Computed values

compound & symmetry & functional & formation energy [eV/atom] \\
\hline
SnV2Br6 & C2/m & r2SCAN+rVV10 & -1.1 \\
Hg(HF)$_2$(OH)F & No. 11 & r2SCAN+rVV10 & -1.4 \\
La2IrTe & R-3m & r2SCAN+rVV10 & -1.3 \\
Cu$_3$Ga$_4$Se$_8$ & No. 119 & r2SCAN+rVV10 & -0.6 \\
CoIn3 & P42/mnm & r2SCAN+rVV10 & 0.0 \\
EuMg$_3$(BF$_4$)$_8$ & No. 2 & r2SCAN+rVV10 & -3.3 \\
CuInZr$_2$S$_6$ & No. 2 & r2SCAN+rVV10 & -1.3 \\
Th3C4As & I222 & r2SCAN+rVV10 & -0.6 \\
AgAl$_5$S$_8$ & No. 216 & HSE06 & -1.1 \\
FePd$_5$ & No. 65 & r²SCAN & -0.1 \\
Y$_7$Cu$_{16}$Sc$_8$BTe$_{32}$ & No. 8 & HSEsol & -0.9 \\
Zr$_3$TiSb$_5$ & No. 193 & r²SCAN & -0.5 \\